Relaxed structures from a DFT study of In on Si's site at the Si core of the basal 90° Shockley partial in SiC (P63mc)

They can include metastable forms and reference structures, such as a clean host or a free molecule. Learned potentials proposed many of the starting structures, and made any amorphous part.

The defect in the dipole's cell (C448InSi447, charge +1), relaxed in r2SCAN:
896
Lattice="19.5527 -20.1928 -1.5565 17.7566 20.1928 1.5522 0 0 12.3107" pbc="T T T"
Si 8.974 -2.384 -0.185
C 8.889 -5.5 -0.064
C 17.575 -17.964 -0.014
Si 19.369 -17.342 -0.009
C 19.454 -15.45 -0.011
Si 15.943 -14.79 -0.01
Si 21.244 -14.826 -0.011
C 15.972 -12.901 -0.011
C 21.283 -12.924 -0.013
Si 14.212 -12.262 -0.011
Si 19.513 -12.289 -0.012
Si 24.853 -12.317 -0.02
C 14.207 -10.392 -0.012
C 19.521 -10.396 -0.011
C 24.865 -10.405 -0.015
Si 12.431 -9.782 -0.014
Si 17.743 -9.764 -0.011
Si 23.084 -9.763 -0.012
Si 28.433 -9.77 -0.017
C 12.412 -7.91 -0.019
C 17.721 -7.871 -0.01
C 23.076 -7.85 -0.009
C 28.441 -7.84 -0.011
Si 8.883 -7.348 -0.036
Si 14.172 -7.278 -0.012
Si 19.49 -7.243 -0.009
Si 24.858 -7.211 -0.009
Si 30.234 -7.215 -0.019
C 14.13 -5.402 -0.008
C 19.438 -5.352 -0.006
C 24.832 -5.295 -0.003
C 30.257 -5.296 -0.025
Si 10.644 -4.883 -0.019
Si 5.408 -4.81 -0.022
Si 15.874 -4.747 -0.005
Si 21.202 -4.713 -0.007
Si 32.077 -4.692 -0.014
Si 26.624 -4.639 0.022
C 10.653 -3.053 -0.009
C 5.489 -2.925 -0.019
C 15.775 -2.856 0.003
C 21.091 -2.814 -0.007
C 32.148 -2.781 -0.018
Si 13.988 -2.252 0.004
Si 3.788 -2.238 0.01
Si 19.267 -2.202 -0.002
Si 24.688 -2.154 0.019
Si 30.355 -2.12 -0.029
C 13.787 -0.365 0.029
C 19.064 -0.315 0.002
C 24.384 -0.255 -0.011
C 36.003 -0.303 -0.004
C 26.582 -2.698 0.076
C 4.053 -0.346 0.071
Si 5.932 0.243 0.123
Si 11.991 0.229 0.072
In 27.452 0.473 0.119
Si 9.406 0.205 1.202
C 8.071 -3.025 1.362
C 8.969 2.095 1.413
C 20.23 -17.981 1.532
C 22.119 -15.468 1.529
C 16.807 -15.43 1.527
Si 23.92 -14.855 1.521
Si 18.586 -14.808 1.527
C 13.328 -12.874 1.527
C 18.624 -12.912 1.527
C 23.953 -12.943 1.521
Si 16.859 -12.278 1.527
Si 22.178 -12.3 1.525
C 11.551 -10.402 1.526
C 16.861 -10.395 1.527
C 22.19 -10.399 1.526
C 27.54 -10.415 1.521
Si 9.774 -9.799 1.522
Si 15.086 -9.77 1.527
Si 20.408 -9.765 1.528
Si 25.76 -9.764 1.524
C 9.765 -7.937 1.51
C 15.064 -7.888 1.526
C 20.391 -7.864 1.53
C 25.761 -7.841 1.529
Si 11.53 -7.319 1.525
Si 16.825 -7.255 1.529
Si 22.166 -7.234 1.53
Si 27.548 -7.201 1.533
C 6.256 -5.453 1.515
C 11.509 -5.459 1.529
C 16.773 -5.369 1.533
C 22.119 -5.335 1.533
C 27.554 -5.278 1.545
Si 8.029 -4.873 1.456
Si 13.242 -4.784 1.53
Si 18.527 -4.728 1.533
Si 23.893 -4.693 1.534
Si 29.383 -4.67 1.53
C 2.886 -2.871 1.541
C 13.168 -2.894 1.542
C 18.415 -2.833 1.536
C 23.786 -2.789 1.535
C 29.446 -2.772 1.533
Si 6.372 -2.357 1.526
Si 11.396 -2.309 1.526
Si 16.61 -2.217 1.543
Si 21.944 -2.189 1.535
Si 33.108 -2.174 1.527
C 21.716 -0.296 1.532
C 33.344 -0.279 1.505
Si 19.896 0.329 1.54
Si 35.156 0.338 1.526
Si 24.904 0.534 1.544
C 19.737 2.22 1.543
Si 5.182 2.794 1.544
Si 10.754 2.756 1.515
Si 16.156 2.822 1.547
Si 21.475 2.872 1.543
Si 31.859 2.904 1.545
C 5.249 4.694 1.535
C 10.69 4.658 1.531
C 16.071 4.712 1.543
C 21.404 4.75 1.545
C 31.923 4.788 1.542
Si 7.057 5.304 1.508
Si 12.471 5.314 1.539
Si 17.839 5.357 1.543
Si 23.153 5.404 1.548
Si 28.434 5.476 1.547
C 7.078 7.225 1.526
C 12.445 7.224 1.54
C 17.801 7.25 1.543
C 23.124 7.281 1.545
C 28.427 7.335 1.542
Si 10.655 7.849 1.537
Si 16.014 7.87 1.543
Si 21.344 7.889 1.543
Si 26.653 7.927 1.546
C 10.659 9.768 1.54
C 16.008 9.764 1.543
C 21.331 9.765 1.541
C 26.644 9.784 1.537
Si 14.23 10.4 1.543
Si 19.559 10.397 1.543
Si 24.868 10.39 1.539
C 14.251 12.308 1.545
C 19.572 12.287 1.544
C 24.866 12.255 1.534
Si 16.04 12.929 1.545
Si 21.347 12.901 1.541
C 16.093 14.824 1.548
C 21.388 14.782 1.542
Si 17.89 15.45 1.549
Si 27.645 -2.141 1.643
C 11.156 -0.42 1.593
C 1.342 -0.317 1.55
C 16.396 -0.331 1.56
Si 3.151 0.302 1.567
Si 14.571 0.286 1.584
Si 29.911 0.415 1.568
C 3.352 2.193 1.551
C 14.386 2.178 1.551
C 24.96 2.34 1.558
C 30.072 2.304 1.557
Si 26.711 3.011 1.598
C 26.664 4.861 1.579
C 18 17.347 1.555
Si 16.251 17.994 1.552
C 6.745 -0.522 1.758
C 28.091 -0.331 1.935
C 8.277 -0.526 2.471
Si 8.807 -2.355 2.905
Si 8.883 -7.334 3.044
C 8.878 -5.475 3.019
Si 10.617 -4.827 3.049
C 30.796 -0.245 3.035
Si 7.942 2.717 2.971
C 7.955 4.639 3.026
C 17.574 -17.964 3.065
Si 19.368 -17.341 3.069
C 19.453 -15.449 3.067
Si 15.953 -14.777 3.067
Si 21.242 -14.825 3.066
C 15.978 -12.893 3.067
C 21.282 -12.923 3.064
Si 14.211 -12.27 3.068
Si 19.512 -12.289 3.066
Si 24.855 -12.318 3.057
C 14.208 -10.399 3.066
C 19.52 -10.397 3.067
C 24.866 -10.406 3.063
Si 12.434 -9.787 3.063
Si 17.742 -9.766 3.067
Si 23.083 -9.765 3.066
Si 28.433 -9.769 3.063
C 12.419 -7.921 3.059
C 17.72 -7.873 3.068
C 23.074 -7.853 3.069
C 28.442 -7.839 3.071
Si 14.174 -7.279 3.063
Si 19.488 -7.245 3.069
Si 24.855 -7.215 3.069
Si 30.235 -7.214 3.074
C 14.133 -5.403 3.065
C 19.435 -5.353 3.072
C 24.825 -5.305 3.072
C 30.26 -5.294 3.082
Si 5.408 -4.816 3.064
Si 15.874 -4.745 3.071
Si 21.199 -4.716 3.072
Si 32.085 -4.699 3.073
Si 26.614 -4.65 3.081
C 5.495 -2.939 3.072
C 10.575 -2.933 3.057
C 15.772 -2.852 3.079
C 21.084 -2.818 3.072
C 32.173 -2.8 3.079
C 26.551 -2.723 3.093
Si 3.783 -2.248 3.08
Si 13.979 -2.246 3.086
Si 19.263 -2.202 3.076
Si 24.675 -2.165 3.063
Si 30.4 -2.118 3.072
C 13.701 -0.364 3.141
C 3.971 -0.35 3.11
C 19.054 -0.316 3.073
C 24.376 -0.271 3.064
C 35.997 -0.302 3.073
Si 5.765 0.24 3.146
Si 0.503 0.321 3.092
Si 17.247 0.312 3.086
Si 22.507 0.362 3.08
Si 32.556 0.368 3.057
C 6.068 2.13 3.067
C 11.665 2.12 3.086
C 17.076 2.204 3.082
C 22.366 2.247 3.084
C 32.707 2.26 3.077
Si 2.487 2.829 3.092
Si 13.455 2.782 3.09
Si 18.827 2.845 3.08
Si 24.085 2.931 3.122
Si 34.486 2.874 3.077
Si 29.286 3.014 3.102
C 13.38 4.68 3.081
C 18.745 4.73 3.08
C 24.04 4.794 3.095
C 29.303 4.862 3.083
Si 9.76 5.276 3.065
Si 15.158 5.335 3.082
Si 20.502 5.377 3.082
Si 31.075 5.447 3.082
Si 25.787 5.46 3.107
C 9.759 7.204 3.074
C 15.124 7.238 3.082
C 20.466 7.263 3.081
C 25.77 7.321 3.09
Si 7.978 7.856 3.069
Si 13.334 7.858 3.081
Si 18.684 7.88 3.081
Si 23.995 7.911 3.084
Si 29.313 7.93 3.082
C 13.333 9.765 3.082
C 18.673 9.765 3.081
C 23.983 9.774 3.078
Si 11.554 10.414 3.08
Si 16.899 10.399 3.082
Si 22.211 10.394 3.08
C 11.568 12.339 3.083
C 16.919 12.297 3.083
C 22.217 12.273 3.079
Si 13.366 12.949 3.082
Si 18.7 12.919 3.083
Si 23.99 12.872 3.073
C 18.752 14.808 3.086
C 13.408 14.852 3.083
Si 20.538 15.428 3.084
Si 15.219 15.467 3.086
C 15.319 17.367 3.088
Si 18.909 17.979 3.094
Si 11.821 0.22 3.188
C 27.539 2.381 3.157
Si 27.866 0.577 3.536
Si 8.339 0.213 4.293
C 8.057 -3.004 4.496
Si 29.975 0.549 4.511
C 8.797 2.081 4.503
C 20.229 -17.979 4.607
Si 22.037 -17.361 4.61
C 22.119 -15.466 4.603
C 16.806 -15.433 4.605
Si 23.919 -14.853 4.596
Si 18.586 -14.809 4.607
C 13.323 -12.884 4.606
C 18.623 -12.913 4.606
C 23.953 -12.943 4.596
Si 16.859 -12.278 4.606
Si 22.178 -12.3 4.602
C 11.551 -10.403 4.602
C 16.86 -10.395 4.606
C 22.19 -10.399 4.604
C 27.539 -10.418 4.598
Si 9.775 -9.799 4.596
Si 15.086 -9.77 4.604
Si 20.409 -9.765 4.606
Si 25.76 -9.764 4.603
C 9.767 -7.938 4.582
C 15.063 -7.887 4.604
C 20.391 -7.863 4.608
C 25.76 -7.84 4.608
Si 11.529 -7.316 4.588
Si 16.824 -7.255 4.607
Si 22.167 -7.232 4.608
Si 27.545 -7.195 4.612
C 6.256 -5.459 4.596
C 11.508 -5.453 4.582
C 16.772 -5.369 4.61
C 22.122 -5.332 4.611
C 27.534 -5.26 4.624
Si 8.02 -4.864 4.556
Si 13.248 -4.794 4.604
Si 18.525 -4.728 4.611
Si 23.898 -4.688 4.613
Si 29.337 -4.616 4.608
C 2.889 -2.865 4.62
C 13.183 -2.915 4.614
C 18.413 -2.834 4.614
C 23.801 -2.782 4.611
C 29.329 -2.634 4.606
Si 11.415 -2.362 4.627
Si 6.375 -2.298 4.609
Si 16.611 -2.216 4.618
Si 21.943 -2.185 4.612
Si 33.127 -2.176 4.608
C 1.356 -0.318 4.641
C 16.408 -0.33 4.624
C 21.68 -0.301 4.599
C 33.36 -0.282 4.603
Si 14.596 0.288 4.641
Si 19.878 0.328 4.611
Si 35.16 0.338 4.615
Si 25.104 0.387 4.642
C 3.366 2.187 4.634
C 14.401 2.18 4.623
C 19.723 2.22 4.618
C 24.962 2.283 4.642
C 30.15 2.4 4.627
Si 10.685 2.683 4.599
Si 5.202 2.78 4.628
Si 16.163 2.825 4.622
Si 21.461 2.871 4.624
Si 31.899 2.945 4.621
C 10.657 4.617 4.61
C 5.256 4.684 4.615
C 16.075 4.714 4.62
C 21.396 4.752 4.62
C 26.663 4.843 4.647
C 31.943 4.815 4.619
Si 7.064 5.29 4.587
Si 12.454 5.294 4.616
Si 17.842 5.358 4.62
Si 23.142 5.418 4.625
Si 28.428 5.459 4.631
C 7.08 7.217 4.603
C 12.438 7.213 4.618
C 17.802 7.251 4.62
C 23.117 7.29 4.62
C 28.427 7.324 4.622
Si 10.654 7.849 4.614
Si 16.015 7.87 4.62
Si 21.34 7.893 4.62
Si 26.653 7.925 4.625
C 10.659 9.768 4.617
C 16.008 9.765 4.62
C 21.328 9.768 4.619
C 26.645 9.782 4.614
Si 14.231 10.402 4.62
Si 19.557 10.398 4.62
Si 24.869 10.391 4.616
C 14.251 12.31 4.621
C 19.571 12.287 4.621
C 24.867 12.259 4.611
Si 16.04 12.93 4.622
Si 21.346 12.9 4.619
C 16.093 14.825 4.623
C 21.387 14.78 4.621
Si 17.89 15.451 4.625
C 18 17.349 4.631
Si 16.25 17.994 4.628
Si 27.373 -2.077 4.674
C 6.593 -0.402 4.688
Si 3.178 0.297 4.667
Si 26.673 2.987 4.675
C 11.026 -0.532 4.837
C 26.861 -0.243 4.828
C 9.484 -0.553 5.513
Si 8.974 -2.384 5.97
C 17.579 -17.965 6.142
Si 19.371 -17.342 6.147
C 19.455 -15.45 6.145
Si 15.942 -14.791 6.143
Si 21.244 -14.826 6.144
C 15.971 -12.902 6.143
C 21.283 -12.924 6.142
Si 14.208 -12.268 6.142
Si 19.513 -12.289 6.143
Si 24.853 -12.317 6.135
C 14.206 -10.396 6.142
C 19.52 -10.397 6.144
C 24.865 -10.405 6.141
Si 12.431 -9.782 6.14
Si 17.743 -9.765 6.144
Si 23.083 -9.763 6.143
Si 28.435 -9.773 6.137
C 12.413 -7.91 6.135
C 17.72 -7.872 6.145
C 23.074 -7.852 6.147
C 28.444 -7.846 6.142
Si 8.883 -7.347 6.119
Si 14.172 -7.278 6.143
Si 19.488 -7.244 6.147
Si 24.857 -7.212 6.147
Si 30.236 -7.216 6.135
C 8.889 -5.5 6.092
C 14.131 -5.401 6.147
C 19.434 -5.353 6.149
C 30.261 -5.296 6.13
Si 10.644 -4.883 6.136
Si 5.407 -4.81 6.133
Si 21.197 -4.714 6.15
Si 32.082 -4.695 6.141
C 10.653 -3.053 6.147
C 5.489 -2.925 6.136
C 21.081 -2.816 6.149
C 32.164 -2.789 6.137
Si 30.381 -2.114 6.125
C 24.22 -0.268 6.123
C 30.673 -0.222 6.083
Si 22.478 0.35 6.145
Si 32.512 0.371 6.126
C 11.692 2.121 6.142
Si 7.953 2.721 6.09
C 7.959 4.642 6.125
Si 9.76 5.279 6.144
Si 7.978 7.855 6.146
C 24.827 -5.299 6.154
Si 15.875 -4.746 6.15
Si 26.617 -4.638 6.182
C 15.777 -2.855 6.159
C 26.559 -2.701 6.238
Si 13.99 -2.252 6.16
Si 3.788 -2.238 6.166
Si 19.261 -2.2 6.154
Si 24.638 -2.13 6.176
C 13.789 -0.365 6.185
C 4.052 -0.346 6.226
C 19.048 -0.314 6.157
C 36.005 -0.304 6.151
Si 11.993 0.23 6.228
Si 0.497 0.322 6.168
Si 17.236 0.312 6.169
C 6.099 2.139 6.184
C 17.07 2.204 6.164
C 22.345 2.246 6.155
C 32.705 2.258 6.155
C 27.514 2.356 6.22
Si 13.468 2.794 6.154
Si 18.824 2.843 6.161
Si 24.061 2.941 6.16
Si 34.486 2.87 6.158
Si 29.271 2.956 6.175
C 13.385 4.687 6.156
C 18.744 4.729 6.16
C 24.029 4.807 6.157
C 29.294 4.827 6.167
Si 15.162 5.338 6.157
Si 20.5 5.376 6.161
Si 31.066 5.432 6.159
Si 25.782 5.455 6.176
C 9.76 7.206 6.151
C 15.127 7.239 6.158
C 20.465 7.263 6.159
C 25.77 7.318 6.164
Si 13.336 7.857 6.155
Si 18.684 7.88 6.16
Si 23.994 7.91 6.16
Si 29.313 7.929 6.158
C 13.335 9.762 6.157
C 18.673 9.765 6.159
C 23.983 9.774 6.155
Si 11.557 10.408 6.157
Si 16.899 10.399 6.159
Si 22.211 10.394 6.158
C 11.575 12.326 6.16
C 16.918 12.298 6.161
C 22.217 12.272 6.157
Si 13.37 12.945 6.162
Si 18.699 12.919 6.161
Si 23.99 12.87 6.152
C 13.416 14.846 6.164
C 18.752 14.809 6.163
Si 20.538 15.431 6.162
Si 15.224 15.464 6.164
C 15.332 17.363 6.168
Si 18.911 17.98 6.174
Si 5.931 0.243 6.278
Si 27.161 0.54 6.528
Si 9.406 0.205 7.357
C 8.071 -3.025 7.517
Si 8.029 -4.873 7.612
Si 25.065 0.536 7.572
C 8.969 2.095 7.568
C 20.229 -17.981 7.689
C 22.119 -15.468 7.684
C 16.807 -15.431 7.681
Si 23.92 -14.855 7.677
Si 18.586 -14.808 7.682
C 13.328 -12.875 7.682
C 18.624 -12.912 7.682
C 23.953 -12.944 7.676
Si 16.859 -12.278 7.681
Si 22.178 -12.3 7.68
C 11.551 -10.401 7.679
C 16.861 -10.395 7.681
C 22.19 -10.399 7.682
C 27.54 -10.417 7.676
Si 9.774 -9.798 7.677
Si 15.086 -9.77 7.68
Si 20.408 -9.765 7.683
Si 25.76 -9.765 7.679
C 9.765 -7.936 7.665
C 15.064 -7.888 7.68
C 20.39 -7.865 7.685
C 25.762 -7.843 7.684
Si 11.53 -7.319 7.68
Si 16.824 -7.255 7.684
Si 22.165 -7.234 7.686
Si 27.551 -7.208 7.684
C 6.256 -5.453 7.67
C 11.509 -5.459 7.684
C 16.773 -5.369 7.688
C 22.115 -5.337 7.688
C 27.56 -5.293 7.69
Si 13.242 -4.783 7.685
Si 18.526 -4.727 7.69
Si 23.887 -4.69 7.689
Si 29.386 -4.671 7.683
C 2.886 -2.87 7.697
C 13.169 -2.893 7.698
C 18.415 -2.832 7.696
C 23.766 -2.794 7.692
C 29.457 -2.771 7.682
Si 6.371 -2.357 7.681
Si 11.396 -2.308 7.682
Si 16.611 -2.216 7.701
Si 21.932 -2.181 7.691
Si 33.116 -2.176 7.682
Si 27.664 -2.116 7.737
C 11.157 -0.42 7.748
C 1.34 -0.317 7.707
C 16.398 -0.33 7.72
C 21.672 -0.297 7.689
C 33.356 -0.281 7.663
Si 3.15 0.302 7.723
Si 14.572 0.286 7.742
Si 19.884 0.328 7.698
Si 35.161 0.337 7.683
Si 29.947 0.395 7.66
C 3.352 2.193 7.706
C 14.386 2.178 7.707
C 19.725 2.22 7.699
C 30.089 2.29 7.707
C 24.911 2.39 7.704
Si 5.182 2.794 7.699
Si 10.754 2.756 7.671
Si 16.156 2.822 7.703
Si 21.465 2.869 7.697
Si 31.865 2.899 7.696
Si 26.661 3.006 7.742
C 5.249 4.694 7.691
C 10.69 4.658 7.686
C 16.072 4.712 7.699
C 21.397 4.751 7.7
C 31.923 4.784 7.696
C 26.664 4.858 7.72
Si 7.057 5.303 7.663
Si 12.471 5.314 7.695
Si 17.84 5.356 7.699
Si 23.145 5.412 7.704
Si 28.427 5.47 7.699
C 7.078 7.225 7.681
C 12.446 7.224 7.696
C 17.801 7.25 7.699
C 23.119 7.287 7.7
C 28.426 7.332 7.696
Si 10.656 7.848 7.692
Si 16.014 7.869 7.698
Si 21.342 7.892 7.699
Si 26.652 7.93 7.698
C 10.66 9.766 7.695
C 16.008 9.764 7.698
C 21.329 9.767 7.697
C 26.645 9.786 7.69
Si 14.23 10.4 7.698
Si 19.558 10.398 7.698
Si 24.867 10.39 7.693
C 14.252 12.307 7.7
C 19.571 12.288 7.699
C 24.866 12.255 7.689
Si 16.04 12.929 7.701
Si 21.346 12.901 7.696
C 16.094 14.823 7.703
C 21.388 14.782 7.697
Si 17.891 15.449 7.704
C 18.002 17.346 7.71
Si 16.254 17.993 7.707
C 28.19 -0.253 7.823
C 6.744 -0.522 7.913
C 8.277 -0.526 8.626
Si 8.807 -2.355 9.061
C 24.349 -0.245 9.14
Si 7.942 2.717 9.127
C 17.57 -17.964 9.222
Si 19.365 -17.341 9.225
C 19.451 -15.449 9.222
Si 15.954 -14.777 9.22
Si 21.241 -14.825 9.221
C 15.979 -12.893 9.221
C 21.282 -12.923 9.22
Si 14.214 -12.265 9.22
Si 19.512 -12.289 9.221
Si 24.855 -12.319 9.213
C 14.209 -10.395 9.22
C 19.52 -10.397 9.222
C 24.866 -10.406 9.218
Si 12.434 -9.786 9.218
Si 17.742 -9.766 9.222
Si 23.083 -9.765 9.221
Si 28.434 -9.771 9.218
C 12.419 -7.92 9.214
C 17.72 -7.873 9.223
C 23.073 -7.854 9.223
C 28.443 -7.842 9.226
Si 8.883 -7.334 9.2
Si 14.174 -7.279 9.218
Si 19.489 -7.244 9.224
Si 24.855 -7.216 9.223
Si 30.235 -7.217 9.228
C 8.878 -5.475 9.175
C 14.134 -5.403 9.22
C 19.436 -5.352 9.228
C 24.825 -5.307 9.223
C 30.262 -5.299 9.235
Si 5.408 -4.816 9.22
Si 10.617 -4.827 9.204
Si 15.874 -4.745 9.227
Si 21.2 -4.713 9.229
Si 26.617 -4.66 9.207
Si 32.087 -4.701 9.227
C 5.494 -2.939 9.228
C 10.575 -2.934 9.212
C 15.772 -2.852 9.236
C 21.086 -2.816 9.235
C 26.56 -2.751 9.185
C 32.177 -2.803 9.232
Si 3.783 -2.248 9.236
Si 13.98 -2.246 9.242
Si 19.266 -2.201 9.236
Si 24.679 -2.132 9.191
Si 30.407 -2.122 9.222
C 19.06 -0.315 9.242
C 35.994 -0.302 9.235
C 30.801 -0.248 9.178
Si 17.252 0.312 9.249
Si 22.537 0.36 9.195
Si 32.557 0.364 9.212
C 6.068 2.13 9.223
C 11.665 2.12 9.242
C 17.076 2.204 9.241
C 22.356 2.248 9.237
C 32.709 2.258 9.231
Si 2.487 2.829 9.248
Si 13.455 2.782 9.246
Si 18.828 2.844 9.238
Si 24.07 2.94 9.247
Si 34.487 2.873 9.231
Si 29.282 3.008 9.237
C 7.955 4.639 9.181
C 13.38 4.68 9.236
C 18.746 4.73 9.239
C 29.302 4.859 9.232
Si 9.76 5.275 9.22
Si 15.159 5.335 9.238
Si 20.503 5.376 9.239
Si 31.074 5.445 9.234
Si 25.78 5.471 9.246
C 9.759 7.204 9.23
C 15.125 7.238 9.237
C 20.466 7.263 9.238
C 25.768 7.33 9.237
Si 7.979 7.856 9.224
Si 13.335 7.858 9.237
Si 18.685 7.88 9.237
Si 23.993 7.913 9.238
Si 29.314 7.932 9.234
C 13.334 9.764 9.237
C 18.673 9.765 9.237
C 23.982 9.776 9.234
Si 11.554 10.412 9.235
Si 16.899 10.399 9.237
Si 22.21 10.395 9.235
C 11.569 12.337 9.238
C 16.918 12.297 9.239
C 22.216 12.274 9.235
Si 13.367 12.947 9.238
Si 18.699 12.919 9.239
Si 23.99 12.873 9.228
C 13.411 14.849 9.239
C 18.752 14.808 9.242
Si 20.538 15.428 9.239
Si 15.221 15.465 9.241
C 15.325 17.365 9.244
C 3.97 -0.35 9.266
C 13.702 -0.364 9.297
Si 5.765 0.24 9.301
Si 11.821 0.22 9.344
Si 0.501 0.321 9.251
C 27.53 2.379 9.278
C 24.033 4.808 9.251
Si 18.909 17.979 9.25
Si 27.852 0.552 9.477
Si 8.339 0.213 10.448
C 26.795 -0.358 10.629
Si 29.957 0.555 10.631
C 9.766 -7.939 10.738
Si 11.529 -7.317 10.744
C 11.507 -5.454 10.737
Si 8.02 -4.864 10.711
C 8.057 -3.004 10.651
C 29.327 -2.643 10.748
Si 25.121 0.39 10.684
C 8.797 2.081 10.658
Si 7.064 5.29 10.743
C 20.228 -17.979 10.763
Si 22.037 -17.361 10.766
C 22.118 -15.466 10.759
C 16.803 -15.432 10.761
Si 23.919 -14.853 10.752
Si 18.585 -14.809 10.762
C 13.333 -12.868 10.761
C 18.623 -12.913 10.761
C 23.953 -12.943 10.752
Si 16.859 -12.278 10.761
Si 22.178 -12.3 10.758
C 11.551 -10.401 10.758
C 16.86 -10.395 10.762
C 22.19 -10.399 10.76
C 27.539 -10.417 10.754
Si 9.774 -9.8 10.752
Si 15.086 -9.768 10.76
Si 20.409 -9.764 10.761
Si 25.76 -9.764 10.758
C 15.063 -7.886 10.759
C 20.393 -7.861 10.763
C 25.76 -7.84 10.762
Si 16.824 -7.254 10.762
Si 22.17 -7.23 10.763
Si 27.544 -7.195 10.764
C 6.256 -5.459 10.752
C 16.773 -5.369 10.766
C 22.128 -5.328 10.765
C 27.532 -5.26 10.77
Si 13.248 -4.795 10.759
Si 18.526 -4.728 10.767
Si 23.908 -4.68 10.763
Si 29.337 -4.622 10.757
C 2.888 -2.865 10.776
C 13.182 -2.915 10.77
C 18.414 -2.834 10.773
C 23.825 -2.766 10.764
Si 11.415 -2.362 10.782
Si 6.375 -2.298 10.764
Si 16.612 -2.217 10.775
Si 21.963 -2.184 10.766
Si 33.12 -2.175 10.765
Si 27.366 -2.128 10.758
C 6.593 -0.402 10.843
C 1.356 -0.318 10.797
C 16.41 -0.331 10.783
C 21.736 -0.296 10.758
C 33.343 -0.28 10.77
Si 3.178 0.297 10.823
Si 14.597 0.288 10.798
Si 19.904 0.33 10.773
Si 35.152 0.339 10.776
C 3.366 2.187 10.79
C 14.402 2.18 10.78
C 19.732 2.22 10.779
C 24.978 2.286 10.768
C 30.14 2.402 10.771
Si 10.684 2.683 10.754
Si 5.202 2.78 10.783
Si 16.164 2.825 10.779
Si 21.47 2.869 10.772
Si 31.894 2.945 10.769
Si 26.68 3.026 10.796
C 10.657 4.617 10.766
C 5.256 4.684 10.771
C 16.076 4.714 10.776
C 21.401 4.75 10.779
C 31.944 4.816 10.772
C 26.661 4.874 10.776
Si 12.454 5.294 10.772
Si 17.842 5.358 10.776
Si 23.147 5.418 10.782
Si 28.433 5.472 10.778
C 7.08 7.217 10.759
C 12.438 7.213 10.773
C 17.802 7.251 10.776
C 23.12 7.29 10.78
C 28.429 7.334 10.774
Si 10.654 7.849 10.769
Si 16.015 7.87 10.775
Si 21.342 7.893 10.777
Si 26.653 7.926 10.776
C 10.659 9.767 10.773
C 16.009 9.765 10.776
C 21.329 9.768 10.775
C 26.644 9.783 10.769
Si 14.231 10.402 10.775
Si 19.558 10.398 10.776
Si 24.869 10.392 10.771
C 14.251 12.31 10.777
C 19.571 12.287 10.777
C 24.867 12.26 10.766
Si 16.04 12.93 10.778
Si 21.346 12.9 10.775
C 16.093 14.825 10.78
C 21.387 14.78 10.776
Si 17.89 15.451 10.781
C 18 17.349 10.788
Si 16.249 17.994 10.786
C 11.026 -0.532 10.992
C 9.483 -0.553 11.668
Si 7.953 2.721 12.246
C 30.594 -0.215 12.259
Si 0.496 0.322 12.323
Si 17.243 0.312 12.324
Si 22.52 0.369 12.303
Si 32.484 0.378 12.289
C 6.099 2.139 12.339
C 11.692 2.121 12.298
C 17.075 2.204 12.32
C 22.372 2.249 12.314
C 32.69 2.261 12.311
C 27.536 2.559 12.343
Si 13.467 2.794 12.309
Si 18.829 2.843 12.317
Si 24.095 2.928 12.29
Si 34.48 2.871 12.314
Si 29.293 3.018 12.32
C 7.959 4.642 12.281
C 13.385 4.687 12.311
C 18.746 4.729 12.316
C 24.045 4.791 12.317
C 29.318 4.872 12.319
Si 9.76 5.279 12.3
Si 15.162 5.338 12.313
Si 20.503 5.375 12.316
Si 25.794 5.455 12.329
Si 31.081 5.455 12.313
C 9.76 7.207 12.307
C 15.126 7.239 12.313
C 20.466 7.262 12.316
C 25.773 7.318 12.32
Si 7.978 7.856 12.301
Si 13.335 7.857 12.311
Si 18.684 7.879 12.315
Si 23.997 7.91 12.317
Si 29.316 7.933 12.313
C 13.335 9.762 12.313
C 18.673 9.765 12.315
C 23.984 9.774 12.311
Si 11.556 10.408 12.313
Si 16.899 10.399 12.315
Si 22.212 10.393 12.313
C 11.574 12.326 12.316
C 16.918 12.298 12.317
C 22.217 12.272 12.312
Si 13.369 12.945 12.318
Si 18.699 12.919 12.316
Si 23.991 12.87 12.307
C 13.414 14.847 12.321
C 18.752 14.809 12.319
Si 20.538 15.431 12.318
Si 15.222 15.465 12.321
C 15.327 17.365 12.325
Si 18.91 17.98 12.33
